First-principles data

LAK on r2SCAN geometries run on amorphous In-Ga oxide (In:Ga = 2:1), O atom (bonded to 2 In and 1 Ga; 2.99 Å from the defect) at an O vacancy holding one H (charge +1; as H on metal; the missing O was bonded to 2 In and 2 Ga; nearest metals Ga at 2.0 Å, In at 2.0 Å, In at 2.2 Å, Ga at 2.5 Å and Ga at 3.7 Å) (remark: such values missed their lab check; a learned potential made the glass) finished: ¹⁷O QCC (C_Q) = 4.99 MHz
optB86b-vdW on r2SCAN geometries run on hexagonal HfB2 (P6/mmm, No. 191), lithium diffusion by exchange with a vacancy, on Hf's site, paired with a vacancy of Hf, rich limits set by the pure elements or spontaneous vacancies, ignoring other compounds (remark: the same calculation in r2SCAN missed its lab check; may not be converged with the cell's size; diffusion in real samples may be far faster) finished: Ea for diffusion, equilibrium cv, Hf-rich = 10.14 eV, Ea for diffusion, equilibrium cv, B-rich = 7.02 eV
harmonic transition-state theory on rev-vdW-DF2 run on C6H6* → cyclo[CCHCHCHCHCH]* + H* on the Pt(111) surface (remark: this method missed its lab check on barriers) finished: log10 kf(200 °C) in s⁻¹ = -1.3, log10 kf(300 °C) in s⁻¹ = 1.4, log10 kf(400 °C) in s⁻¹ = 3.2, log₁₀(k_−1/s⁻¹), reverse step, per site with θ = 1 for each reacting adsorbate, T = 300 °C = 7.4, log10 of the probability of reaction per surface impingement from the gas at 300 °C = 0.0
RPBE//rev-vdW-DF2 run on AlH2* dissociation to AlH* + H* on the RuAl(110) surface exposing both Al and Ru (remark: this method puts whole depositions too far uphill) finished: ΔE_rxn (species adsorbed separately) = 0.01 eV